First-principles data

We ran LDA on PbIn2F4 (I4/mmm) and found that its atomic volume is 17.4 Å³ per atom.
When A15 PtV3 (Pm-3n) (at 1.5 GPa) is calculated with TM, the DOS within ~0.2 eV of E_F is 1.415 states/eV per atom.
We ran r2SCAN+rVV10 on SnSbF5 (P1) (remark: doubtful) and found that its CBM effective mass is 1.35 mₑ.
We ran r²SCAN on Pt2ZrLaGe2 (P-3m1) and found that its atomic volume is 20.2 Å³ per atom.
When In3PAs2 (Immm) is calculated with HSE06, the DOS within ~0.2 eV of E_F is 0.477 states/eV per atom.
We ran MACE-MPA-0 (machine-learned potential) on Cd2MgTe3 (Cc) (+1% uniaxial strain along [010], other dimensions held) and found that its strain energy is 0.577 meV/atom and its axial stress under uniaxial loading (tensile positive) is 0.512 GPa.
We ran r²SCAN on Pt4WNb3Si4 (Pm) and found that its ρ_calc is 12.46 g/cm^3, its average nearest-neighbor distance is 2.459 Å, its cell length a is 6.420 Å, its lattice constant b is 3.818 Å, its cell parameter along the c axis is 7.370 Å and its conventional unit cell angle β is 90.38 deg.
We ran r²SCAN on Sc4PAsBi2 (P2/m) (-3% biaxial strain in the (010) plane, other dimensions held) and found that its DOS within ~0.2 eV of E_F is 0.202 states/eV per atom, its strain energy is 27.02 meV/atom and its average in-plane normal stress (+ tensile, − compressive) is -6.531 GPa.